{"formula": "3C-carborundum", "case": "pair made of aluminum on the silicon site and boron on the silicon site, 3C polytype, charge -1, spin 1/2, about Cs symmetry, nucleus: Al with 4 C at 1.96 to 2.12 Å, part of the defect, 2.12 Å from the atom with the most spin", "xc": "DD-PBE0 on HSE06 geometries", "remark": "the isotropic part lacks core polarization", "isotropic ²⁷Al HFCC [MHz]": -14.1, "b(²⁷Al) = (A∥ − A_iso)/2 [MHz]": 13.9}
{"formula": "cyclo[C(CH)CCHCHCH](a) → cyclo[C(CH)CCCHCH](a) + H(a) step on a Ni2Al3(10-11) slab with Al termination", "xc": "rev-vdW-DF2", "remark": "this method missed its lab check", "activation energy from the adsorbed reactant [eV]": 1.27}